Computed values

[DD-PBE0] oxygen vacancy in amorphous gallium–zinc oxide (Ga:Zn atomic ratio 1:1), 162-atom sample no. 3 (remark: a learned potential made the glass; not checked against measurements): long-range E_m from the lowest-energy site in the +2 charge state = 1.68 eV
[ωB97M-V//r²SCAN+rVV10] NH₂/NH-terminated β-Si₃N₄(0001) (6.0 NH₂ nm⁻², 6.0 NH nm⁻²), reaction N-AlMe(OiPr)* + NH3 → N-Al(NH2)(OiPr)* + CH4 (co-reactant's ligand exchange; following N-H* + AlMe2(OiPr) → N-AlMe(OiPr)* + CH4; the grafted Al is bonded to one N and two NH2 of the surface), 1.50 nm² cell (remark: not checked against measurements): reactant adsorption energy (negative if bound) = -0.35 eV, reaction energy ΔE, separated reactants → separated products = -0.86 eV, reaction energy excluding product desorption (separated reactants to adsorbed products) = -1.03 eV, desorption energy of the gaseous product = 0.17 eV
[CCSD(T)//ωB97X-D3(BJ)] gaseous MoO2Me, name: methyldioxomolybdenum (remark: not checked against measurements; a ground state's spin is unsure): EA_ad = 1.88 eV, first VDE of the corresponding monoanion = 2.36 eV
[r2SCAN] zircon (ZrSiO₄), P-on-Zr substitution (P_{Zr}): nearest-neighbor P-O distance (charge state +1) = 1.61 Å, P displacement from the ideal lattice site, charge state +1 = 0.83 Å, nearest-neighbor P-O distance (charge state -1) = 1.72 Å, P displacement from the ideal lattice site, charge state -1 = 0.59 Å, nearest-neighbor P-O distance (charge state -2) = 1.81 Å, P displacement from the ideal lattice site, charge state -2 = 0.38 Å